Relaxed structures from a DFT study of interstitial Ar at the perfect 60° dislocation in Si (Fd-3m)

They can include metastable forms and reference structures, such as a clean host or a free molecule. Learned potentials proposed many of the starting structures, and made any amorphous part.

The defect in the dipole's cell (ArSi576), relaxed in r2SCAN:
577
Lattice="18.2425 -18.9558 -1.0481 21.6862 18.9558 0.6063 0 0 15.3992" pbc="T T T"
Si 23.81 -0.401 -0.18
Si 25.943 0.46 -0.209
Si 17.622 -2.762 -0.059
Si 19.828 -16.2 0.005
Si 22.112 -15.402 0.019
Si 22.256 -5.926 0.05
Si 15.474 -3.599 0.007
Si 22.096 -3.56 -0.034
Si 24.302 -2.739 -0.016
Si 15.491 -15.431 0.058
Si 15.641 -13.08 0.129
Si 22.275 -13.034 0.069
Si 24.549 -12.27 0.111
Si 17.846 -12.249 0.085
Si 17.89 -9.89 0.104
Si 24.593 -9.876 0.108
Si 20.1 -9.086 0.081
Si 13.498 -6.834 0.143
Si 20.045 -6.723 0.051
Si 26.841 -6.649 0.123
Si 15.639 -5.951 0.086
Si 29.091 -3.307 0.136
Si 11.298 -3.182 0.142
Si 13.54 -9.152 0.172
Si 26.849 -9.075 0.168
Si 29.096 -5.76 0.185
Si 11.341 -9.882 0.339
Si 31.547 -2.636 0.341
Si 10.892 -0.934 0.332
Si 32.288 -0.337 0.365
Si 9.127 -6.145 0.48
Si 38.81 -0.426 0.502
Si 34.548 0.395 0.49
Si 6.912 -6.786 0.603
Si 9.144 -3.859 0.586
Si 34.96 2.735 0.717
Si 4.993 -2.747 0.754
Si 30.789 3.852 0.883
Si 33.026 6.768 0.875
Si 5.439 -0.412 0.966
Si 7.713 0.309 1.037
Si 1.157 0.412 0.968
Si 30.808 6.135 0.993
Si 29.08 0.917 1.06
Si 8.402 2.619 1.132
Si 28.596 9.864 1.14
Si 28.64 3.152 1.334
Si 10.842 3.289 1.342
Si 10.841 5.743 1.296
Si 26.437 6.813 1.341
Si 13.087 9.058 1.314
Si 26.397 9.132 1.31
Si 24.303 13.068 1.348
Si 17.674 5.912 1.435
Si 24.292 5.938 1.398
Si 13.093 6.633 1.36
Si 19.886 6.709 1.434
Si 19.835 9.073 1.401
Si 15.343 9.86 1.372
Si 22.046 9.878 1.377
Si 22.096 12.237 1.393
Si 15.392 12.253 1.367
Si 17.666 13.02 1.409
Si 24.46 15.419 1.415
Si 15.619 2.724 1.498
Si 22.304 2.749 1.546
Si 17.827 3.546 1.519
Si 24.454 3.586 1.48
Si 17.84 15.388 1.454
Si 20.126 16.188 1.469
Si 13.972 -0.459 1.676
Si 20.53 -0.414 1.729
Si 27.171 -0.276 1.713
Si 16.11 0.387 1.666
Si 22.704 0.406 1.737
Si 18.763 -15.399 1.941
Si 18.752 -3.569 1.882
Si 25.524 -3.507 1.938
Si 14.373 -2.81 1.927
Si 20.935 -2.761 1.872
Si 16.527 -16.236 1.963
Si 18.931 -13.039 1.999
Si 21.169 -12.239 1.995
Si 21.217 -9.872 2.005
Si 16.797 -9.096 2.035
Si 23.454 -9.084 2.023
Si 16.736 -6.744 2.011
Si 23.414 -6.705 1.986
Si 18.92 -5.928 1.968
Si 25.647 -5.89 2.024
Si 12.363 -3.911 2.046
Si 27.758 -2.629 1.985
Si 14.583 -12.257 2.063
Si 14.614 -9.922 2.093
Si 27.973 -9.923 2.111
Si 30.229 -6.625 2.135
Si 12.433 -6.193 2.121
Si 32.521 -5.885 2.238
Si 31.298 0.752 2.156
Si 10.235 -9.168 2.303
Si 32.654 -3.499 2.271
Si 35 -2.762 2.339
Si 10.228 -6.868 2.365
Si 35.522 -0.432 2.425
Si 37.787 0.381 2.445
Si 8.126 -2.953 2.546
Si 5.865 -5.965 2.55
Si 5.939 -3.639 2.646
Si 31.774 2.968 2.743
Si 33.978 3.625 2.662
Si 10.846 -0.901 2.776
Si 34.065 5.952 2.77
Si 2.197 -0.399 2.894
Si 4.484 0.405 2.934
Si 8.569 -0.671 2.958
Si 4.956 2.742 2.992
Si 29.713 6.821 2.974
Si 29.696 9.125 3.035
Si 7.301 3.464 3.059
Si 7.42 5.855 3.092
Si 27.552 6.029 3.243
Si 9.708 6.598 3.197
Si 11.963 9.898 3.22
Si 25.308 9.934 3.227
Si 12.148 2.624 3.323
Si 14.285 5.876 3.307
Si 16.519 6.691 3.346
Si 23.188 6.728 3.322
Si 16.481 9.071 3.308
Si 23.135 9.082 3.295
Si 18.72 9.859 3.325
Si 18.774 12.228 3.332
Si 25.345 12.26 3.258
Si 21.015 13.029 3.328
Si 25.547 2.792 3.423
Si 14.394 3.493 3.386
Si 27.645 3.698 3.378
Si 21.004 5.916 3.366
Si 21.194 15.389 3.385
Si 23.437 16.22 3.368
Si 12.687 0.304 3.504
Si 18.989 2.747 3.465
Si 21.171 3.558 3.452
Si 17.217 -0.425 3.633
Si 19.38 0.4 3.627
Si 23.91 -0.391 3.684
Si 26.071 0.484 3.697
Si 22.103 -3.556 3.818
Si 17.631 -2.768 3.797
Si 24.316 -2.74 3.84
Ar 29.215 -0.376 3.844
Si 19.826 -16.197 3.856
Si 15.478 -15.426 3.898
Si 22.107 -15.396 3.869
Si 22.272 -13.031 3.918
Si 17.844 -12.25 3.933
Si 20.1 -9.085 3.929
Si 20.047 -6.721 3.897
Si 15.638 -5.959 3.942
Si 22.259 -5.924 3.899
Si 15.485 -3.604 3.852
Si 11.22 -3.002 3.856
Si 15.635 -13.073 3.969
Si 24.544 -12.27 3.958
Si 17.889 -9.89 3.953
Si 24.588 -9.879 3.957
Si 26.842 -9.084 4.017
Si 13.51 -6.876 4.048
Si 26.826 -6.664 3.973
Si 29.08 -5.801 4.039
Si 29.062 -3.376 3.989
Si 13.541 -9.187 4.052
Si 11.335 -9.911 4.195
Si 31.536 -2.649 4.179
Si 32.146 -0.276 4.168
Si 9.136 -6.1 4.317
Si 34.459 0.421 4.328
Si 6.922 -6.76 4.443
Si 9.136 -3.802 4.41
Si 38.816 -0.431 4.36
Si 5.018 -2.749 4.619
Si 34.938 2.746 4.558
Si 33.013 6.736 4.733
Si 1.142 0.418 4.813
Si 30.797 3.767 4.768
Si 5.54 -0.424 4.856
Si 30.799 6.069 4.858
Si 7.883 0.288 4.974
Si 8.435 2.625 4.993
Si 28.599 9.887 4.982
Si 26.426 6.849 5.131
Si 26.394 9.162 5.126
Si 10.857 3.297 5.201
Si 10.847 5.748 5.151
Si 24.293 5.943 5.243
Si 13.097 6.636 5.212
Si 13.088 9.06 5.166
Si 15.344 9.86 5.225
Si 22.047 9.878 5.227
Si 22.098 12.238 5.245
Si 15.393 12.252 5.221
Si 24.309 13.063 5.208
Si 15.609 2.724 5.344
Si 28.711 2.968 5.348
Si 24.442 3.589 5.336
Si 17.671 5.908 5.286
Si 19.884 6.706 5.286
Si 19.835 9.072 5.252
Si 17.667 13.016 5.26
Si 17.841 15.381 5.308
Si 24.476 15.417 5.278
Si 20.123 16.185 5.319
Si 22.296 2.754 5.392
Si 17.823 3.54 5.368
Si 13.84 -0.504 5.498
Si 16.006 0.376 5.5
Si 20.543 -0.414 5.563
Si 22.706 0.41 5.558
Si 18.756 -3.573 5.736
Si 20.938 -2.762 5.722
Si 16.514 -16.232 5.808
Si 18.756 -15.402 5.792
Si 18.927 -13.042 5.85
Si 21.166 -12.242 5.847
Si 23.41 -6.708 5.839
Si 18.927 -5.931 5.819
Si 12.291 -3.742 5.809
Si 25.527 -3.512 5.804
Si 14.376 -2.813 5.764
Si 27.162 -0.298 5.797
Si 14.594 -12.277 5.92
Si 21.214 -9.874 5.856
Si 16.799 -9.097 5.886
Si 23.452 -9.088 5.874
Si 16.744 -6.742 5.862
Si 12.385 -6.067 5.937
Si 25.643 -5.895 5.879
Si 27.766 -2.64 5.878
Si 14.628 -9.951 5.953
Si 27.973 -9.918 5.963
Si 30.23 -6.623 5.992
Si 10.238 -9.149 6.143
Si 32.519 -5.871 6.087
Si 32.651 -3.479 6.12
Si 10.22 -6.846 6.204
Si 34.998 -2.755 6.187
Si 31.359 0.652 6.208
Si 35.489 -0.42 6.252
Si 37.771 0.384 6.285
Si 5.882 -5.96 6.405
Si 8.187 -2.953 6.418
Si 5.984 -3.63 6.51
Si 29.065 0.888 6.52
Si 33.999 3.621 6.531
Si 31.812 2.93 6.635
Si 34.073 5.947 6.628
Si 2.177 -0.395 6.724
Si 4.445 0.417 6.744
Si 4.955 2.748 6.833
Si 29.706 6.842 6.811
Si 8.772 -0.729 6.914
Si 7.302 3.479 6.899
Si 7.419 5.865 6.938
Si 29.7 9.143 6.873
Si 9.708 6.604 7.047
Si 27.567 3.891 7.149
Si 27.499 6.173 7.063
Si 23.14 9.086 7.145
Si 11.964 9.901 7.075
Si 25.325 9.91 7.083
Si 25.363 12.247 7.112
Si 12.151 2.592 7.181
Si 14.391 3.483 7.239
Si 14.281 5.869 7.159
Si 21.011 5.916 7.216
Si 16.515 6.687 7.197
Si 23.195 6.733 7.171
Si 16.479 9.067 7.158
Si 18.717 9.857 7.175
Si 18.771 12.225 7.183
Si 21.01 13.026 7.178
Si 21.186 15.386 7.233
Si 23.423 16.224 7.21
Si 18.99 2.747 7.315
Si 25.544 2.809 7.275
Si 21.174 3.556 7.306
Si 17.213 -0.42 7.448
Si 12.751 0.278 7.426
Si 23.781 -0.406 7.543
Si 19.388 0.4 7.458
Si 17.622 -2.762 7.64
Si 25.899 0.465 7.592
Si 19.828 -16.2 7.706
Si 22.113 -15.402 7.72
Si 15.474 -3.599 7.707
Si 22.096 -3.562 7.671
Si 24.302 -2.739 7.693
Si 15.487 -15.432 7.761
Si 15.638 -13.081 7.83
Si 22.275 -13.034 7.769
Si 17.843 -12.251 7.785
Si 24.549 -12.27 7.811
Si 17.889 -9.892 7.804
Si 24.593 -9.876 7.809
Si 20.099 -9.087 7.781
Si 13.498 -6.835 7.843
Si 20.044 -6.724 7.751
Si 26.84 -6.648 7.824
Si 15.639 -5.951 7.786
Si 22.255 -5.927 7.751
Si 29.088 -3.305 7.844
Si 11.298 -3.181 7.841
Si 13.539 -9.152 7.872
Si 26.849 -9.075 7.868
Si 29.094 -5.759 7.889
Si 11.34 -9.882 8.039
Si 31.54 -2.63 8.042
Si 10.893 -0.934 8.029
Si 32.235 -0.32 8.126
Si 9.127 -6.144 8.179
Si 38.813 -0.427 8.208
Si 34.512 0.398 8.209
Si 6.913 -6.785 8.3
Si 9.144 -3.858 8.285
Si 34.954 2.734 8.422
Si 4.994 -2.747 8.452
Si 30.794 3.845 8.594
Si 33.024 6.769 8.576
Si 5.441 -0.412 8.664
Si 7.714 0.309 8.735
Si 1.159 0.411 8.67
Si 30.809 6.129 8.699
Si 8.403 2.619 8.832
Si 28.596 9.866 8.836
Si 29.042 0.933 8.924
Si 10.842 3.289 9.042
Si 10.841 5.743 8.996
Si 26.432 6.824 9.037
Si 13.088 9.057 9.017
Si 26.395 9.141 9.007
Si 24.303 13.067 9.045
Si 28.636 3.183 9.059
Si 17.674 5.912 9.134
Si 24.287 5.947 9.102
Si 13.094 6.632 9.061
Si 19.885 6.71 9.133
Si 19.835 9.073 9.1
Si 15.343 9.861 9.073
Si 22.046 9.879 9.075
Si 22.097 12.237 9.092
Si 15.391 12.255 9.068
Si 17.666 13.02 9.109
Si 24.461 15.418 9.113
Si 15.618 2.725 9.197
Si 22.299 2.751 9.25
Si 17.825 3.547 9.218
Si 24.444 3.597 9.189
Si 17.839 15.388 9.159
Si 20.125 16.187 9.171
Si 13.971 -0.459 9.375
Si 20.515 -0.414 9.438
Si 16.108 0.387 9.365
Si 27.174 -0.286 9.494
Si 22.684 0.407 9.453
Si 18.763 -15.399 9.641
Si 18.749 -3.57 9.583
Si 25.538 -3.495 9.647
Si 14.373 -2.809 9.626
Si 20.931 -2.761 9.573
Si 16.527 -16.237 9.663
Si 18.931 -13.039 9.699
Si 21.169 -12.237 9.695
Si 21.219 -9.87 9.705
Si 16.794 -9.099 9.735
Si 23.457 -9.08 9.723
Si 16.735 -6.746 9.711
Si 23.417 -6.7 9.687
Si 18.918 -5.93 9.668
Si 25.651 -5.881 9.725
Si 12.362 -3.91 9.745
Si 27.781 -2.604 9.707
Si 14.578 -12.262 9.764
Si 14.611 -9.926 9.793
Si 27.974 -9.921 9.812
Si 30.229 -6.619 9.837
Si 12.434 -6.191 9.821
Si 32.52 -5.88 9.94
Si 10.236 -9.163 10.002
Si 32.642 -3.493 9.974
Si 34.992 -2.761 10.041
Si 31.193 0.714 9.959
Si 10.229 -6.863 10.064
Si 35.514 -0.431 10.126
Si 37.784 0.381 10.147
Si 5.865 -5.963 10.248
Si 8.126 -2.952 10.245
Si 5.94 -3.637 10.345
Si 33.962 3.616 10.365
Si 10.846 -0.901 10.474
Si 31.759 2.942 10.457
Si 34.058 5.945 10.471
Si 2.203 -0.4 10.593
Si 4.488 0.405 10.633
Si 8.57 -0.671 10.656
Si 4.958 2.742 10.692
Si 29.713 6.833 10.673
Si 29.696 9.134 10.734
Si 7.303 3.465 10.758
Si 7.421 5.856 10.792
Si 27.542 6.067 10.946
Si 9.709 6.599 10.898
Si 11.962 9.902 10.922
Si 25.306 9.939 10.926
Si 12.148 2.624 11.023
Si 14.285 5.876 11.007
Si 16.519 6.691 11.046
Si 23.183 6.736 11.023
Si 16.482 9.071 11.008
Si 23.133 9.088 10.995
Si 18.721 9.859 11.025
Si 18.775 12.227 11.032
Si 25.344 12.264 10.957
Si 21.016 13.028 11.028
Si 25.551 2.805 11.125
Si 14.394 3.493 11.086
Si 27.632 3.747 11.078
Si 21.001 5.919 11.066
Si 21.197 15.388 11.084
Si 23.44 16.219 11.068
Si 12.687 0.305 11.203
Si 18.985 2.749 11.166
Si 21.166 3.561 11.153
Si 17.209 -0.425 11.335
Si 19.368 0.401 11.332
Si 23.909 -0.389 11.391
Si 26.073 0.492 11.403
Si 22.103 -3.554 11.518
Si 17.628 -2.768 11.497
Si 24.317 -2.737 11.542
Si 19.829 -16.197 11.554
Si 15.472 -15.431 11.596
Si 22.11 -15.394 11.568
Si 22.274 -13.028 11.618
Si 17.842 -12.251 11.632
Si 20.1 -9.085 11.629
Si 20.047 -6.72 11.597
Si 15.638 -5.958 11.641
Si 22.26 -5.921 11.598
Si 15.483 -3.603 11.552
Si 11.221 -3.001 11.555
Si 15.633 -13.077 11.668
Si 24.547 -12.265 11.658
Si 17.889 -9.891 11.652
Si 24.593 -9.873 11.656
Si 26.848 -9.073 11.716
Si 13.511 -6.874 11.748
Si 26.838 -6.648 11.671
Si 29.089 -5.76 11.732
Si 29.079 -3.308 11.683
Si 13.543 -9.183 11.751
Si 11.338 -9.904 11.894
Si 31.511 -2.638 11.882
Si 32.083 -0.305 11.886
Si 9.136 -6.098 12.017
Si 34.425 0.408 12.016
Si 6.922 -6.754 12.143
Si 9.136 -3.799 12.109
Si 38.826 -0.433 12.054
Si 5.019 -2.749 12.319
Si 34.931 2.735 12.255
Si 33.017 6.745 12.433
Si 1.149 0.417 12.51
Si 30.804 3.794 12.463
Si 5.543 -0.424 12.556
Si 30.802 6.09 12.558
Si 7.885 0.288 12.674
Si 8.436 2.625 12.693
Si 28.598 9.894 12.682
Si 26.418 6.868 12.836
Si 26.391 9.176 12.829
Si 10.857 3.298 12.901
Si 10.848 5.748 12.851
Si 24.29 5.952 12.942
Si 13.097 6.636 12.911
Si 13.089 9.06 12.865
Si 15.345 9.859 12.924
Si 22.047 9.88 12.929
Si 22.098 12.239 12.945
Si 15.394 12.252 12.919
Si 24.309 13.063 12.909
Si 15.607 2.724 13.045
Si 28.714 3.007 13.017
Si 24.438 3.599 13.033
Si 17.67 5.909 12.986
Si 19.883 6.708 12.987
Si 19.835 9.072 12.952
Si 17.668 13.015 12.959
Si 17.841 15.38 13.005
Si 24.477 15.417 12.979
Si 20.125 16.184 13.017
Si 22.294 2.756 13.09
Si 17.821 3.541 13.069
Si 13.837 -0.504 13.199
Si 16.001 0.376 13.202
Si 20.538 -0.414 13.262
Si 22.699 0.412 13.257
Si 18.754 -3.572 13.434
Si 20.935 -2.761 13.42
Si 27.233 -0.316 13.376
Si 16.517 -16.232 13.504
Si 18.758 -15.401 13.489
Si 18.928 -13.041 13.548
Si 21.167 -12.24 13.546
Si 23.414 -6.704 13.537
Si 18.927 -5.931 13.518
Si 12.29 -3.741 13.509
Si 25.535 -3.506 13.498
Si 14.375 -2.812 13.464
Si 14.595 -12.276 13.619
Si 21.216 -9.872 13.555
Si 16.8 -9.096 13.585
Si 23.455 -9.084 13.573
Si 16.744 -6.742 13.562
Si 12.386 -6.065 13.637
Si 25.648 -5.889 13.576
Si 27.783 -2.635 13.558
Si 14.629 -9.951 13.652
Si 27.974 -9.916 13.66
Si 30.229 -6.614 13.683
Si 10.239 -9.146 13.843
Si 32.52 -5.873 13.784
Si 32.645 -3.482 13.813
Si 10.22 -6.843 13.904
Si 34.995 -2.757 13.881
Si 35.498 -0.423 13.927
Si 31.376 0.661 13.882
Si 37.778 0.384 13.971
Si 5.882 -5.959 14.106
Si 8.188 -2.952 14.119
Si 29.091 0.895 14.051
Si 5.984 -3.629 14.211
Si 34.003 3.622 14.226
Si 31.814 2.941 14.325
Si 34.074 5.949 14.325
Si 2.179 -0.395 14.423
Si 4.446 0.417 14.443
Si 4.956 2.748 14.533
Si 29.705 6.854 14.509
Si 8.772 -0.729 14.615
Si 7.302 3.48 14.599
Si 7.42 5.867 14.637
Si 29.699 9.153 14.573
Si 9.709 6.606 14.746
Si 27.571 3.898 14.837
Si 27.499 6.18 14.759
Si 23.14 9.086 14.846
Si 11.963 9.906 14.77
Si 25.325 9.912 14.79
Si 25.362 12.248 14.815
Si 12.151 2.592 14.882
Si 14.39 3.483 14.94
Si 14.281 5.868 14.859
Si 21.011 5.917 14.916
Si 16.515 6.687 14.897
Si 23.195 6.734 14.873
Si 16.48 9.066 14.857
Si 18.717 9.857 14.875
Si 18.771 12.224 14.883
Si 21.011 13.026 14.878
Si 21.188 15.386 14.932
Si 23.424 16.224 14.91
Si 18.99 2.748 15.015
Si 25.553 2.808 14.953
Si 21.174 3.557 15.005
Si 17.213 -0.42 15.148
Si 12.75 0.278 15.127
Si 19.387 0.4 15.157
